DFT (PBEsol) gives In3Al3N2As4 in P3m1 (at 1.5 GPa) a volume change of -1.884 %.